HSE06 gives Mg substituting for Si in 3C-carborundum (space group F-43m, cubic) (3C polytype, charge -1, spin 1/2, about C3v symmetry, nucleus: Si with 4 C at 1.88 to 1.89 Å, 3.38 Å from the atom with the most spin, mean of 3 alike) (remark: the isotropic part lacks core polarization) an isotropic ²⁹Si hyperfine coupling a of 3.30 MHz and an axial ²⁹Si hyperfine coupling b (A∥ = a + 2b) of -0.35 MHz.

DD-PBE0 on HSE06 geometries predicts that a Zn substitutional paired with a Pt substitutional in diamond cubic elemental silicon (space group Fd-3m, cubic) (charge -1, spin 1/2, about Cs symmetry, nucleus: Si with 1 Pt at 2.32 Å and 3 Si at 2.35 to 2.39 Å, 2.32 Å from the atom with the most spin, mean of 2 alike) (remark: sensitive to the k-mesh; rough, as it's sensitive to the k-mesh; the isotropic part lacks core polarization) has an isotropic ²⁹Si hyperfine coupling a of -21.1 MHz and an axial ²⁹Si hyperfine coupling b (A∥ = a + 2b) of -4.98 MHz.

HSE06 predicts that a Zr vacancy in zirconium(IV) silicate (ZrSiO4) (space group I41/amd, tetragonal) (charge -1, spin 1/2, about C1 symmetry, nucleus: Si with 4 O at 1.58 to 1.66 Å, 3.25 Å from the atom with the most spin) (remark: this charge is never the stable one; the state is in doubt; the isotropic part lacks core polarization) has an isotropic ²⁹Si hyperfine coupling a of 0.68 MHz and an axial ²⁹Si hyperfine coupling b (A∥ = a + 2b) of -0.36 MHz.

r2SCAN on HSE06 geometries predicts that Ti substituting for Si paired with P substituting for Si in β-trisilicon tetranitride (space group P63/m, hexagonal) (charge 0, spin 1/2, about C1 symmetry, nucleus: Si with 4 N at 1.68 to 1.74 Å, 3.13 Å from the atom with the most spin) (remark: the isotropic part lacks core polarization) has an isotropic ²⁹Si hyperfine coupling a of -17.0 MHz and an axial ²⁹Si hyperfine coupling b (A∥ = a + 2b) of -1.18 MHz.